Calculated properties

crystal, space group, theory, c13 [GPa], c33 [GPa], c44 [GPa], median energy of optical transitions [eV], Voigt-Reuss-Hill Poisson ratio ν_VRH, longitudinal sound velocity vl (polycrystalline) [km/s]
HgLiFrS₂, "I-4m2, No. 119", GGA-PBEsol, 17.53, 41.77, 14.99, 5.420, 0.253, 2.821